Si: the Si(001) surface with 3 Si added, structure b72a65 / PBEsol / energy from the start: 0.88 eV